| crystal | method | remark | Allen–Feldman thermal conductivity κ$_{AF}$ at T = 100 K [W/(m K)] | Allen–Feldman thermal conductivity κ$_{AF}$ at T = 150 K [W/(m K)] | Allen–Feldman thermal conductivity κ$_{AF}$ at T = 200 K [W/(m K)] | Allen–Feldman thermal conductivity κ$_{AF}$ at T = 250 K [W/(m K)] | Allen–Feldman thermal conductivity κ$_{AF}$ at T = 400 K [W/(m K)] | Allen–Feldman thermal conductivity κ$_{AF}$ at T = 500 K [W/(m K)] |
|---|---|---|---|---|---|---|---|---|
| glassy Ta$_{0.74}$Si$_{0.26}$O$_{2.37}$ | r2SCAN+rVV10 | a learned potential made the glass; this method failed its lab check; its conductivities tend to be low | 0.323 | 0.423 | 0.493 | 0.546 | 0.645 | 0.681 |
| amorphous Hf67Y33 oxynitride with 22% N | r2SCAN+rVV10 | a learned potential made the glass; this method failed its lab check; its conductivities tend to be low | 0.415 | 0.563 | 0.672 | 0.750 | 0.873 | 0.910 |